* In3Al2N3As2 in Cm, neutral Li interstitial, 30-atom cell: r2SCAN+SOC D(E) averaged from about 0.4 eV below to about 0.4 eV above E<sub>F</sub> 0.099 states/eV per atom